compound  symmetry  case  method  remark  result
VBiBr<sub>6</sub>  -  2D sheet, uniaxial Δa/a<sub>0</sub> = +1%, with a the shortest lattice vector  DFT (PBE)  -  maximum local spin moment 1.929 Bohr magnetons; E<sub>strain</sub> 0.187 meV per atom; uniaxial stress (tension positive) 0.127 N/m
AlGaSb<sub>2</sub>  P3m1  -  HSE06@PBE  -  calculated direct band gap 0.731 eV
Ga<sub>2</sub>NbTi  Pmmm  -1.5% (001) biaxial strain  DFT (PBEsol)  doubtful  mean in-plane stress σ<sub>∥</sub> (positive = tensile) -4.261 GPa
orthorhombic SrSnO3  Pnma  -  DFT (r2SCAN)  -  formation energy from the elements -2.5 eV per atom
SbGaAl<sub>2</sub>N<sub>4</sub>  P3m1  -  DFT (r2SCAN)  -  calculated bandgap energy 0.0 eV
Sc3In2N5  I4/mmm  +0.75% biaxial strain in the (110) plane  DFT (PBEsol)  -  E<sub>strain</sub> 1.412 meV per atom; mean in-plane stress σ<sub>∥</sub> (positive = tensile) 2.729 GPa
rock-salt ScS  Fm-3m  +2% biaxial strain in the (001) plane, other dimensions held  MACE-MPA-0 (machine-learned potential)  without LO-TO splitting  highest optical phonon frequency at Γ 282 1/cm
Zr<sub>2</sub>Al<sub>2</sub>O<sub>7</sub>  C2/m  12 GPa  PET-OMat-S+D3(BJ) (machine-learned potential)  -  atomic volume 11 Å³ per atom